Computed values

Formula	System	Method	Remark	¹⁷O quadrupolar coupling constant C_Q [MHz]
amorphous InGaZnO4 (cooled at 270 K/ps)	O atom (bonded to 1 In, 1 Ga and 1 Zn; 3.71 Å from the defect) at an O vacancy (charge +2; the missing O was bonded to 3 In; nearest metals In at 2.3 Å, In at 2.5 Å, In at 2.7 Å, In at 3.2 Å and Ga at 3.5 Å)	HSE06 on r2SCAN geometries	such values missed their lab check; a learned potential made the glass	4.49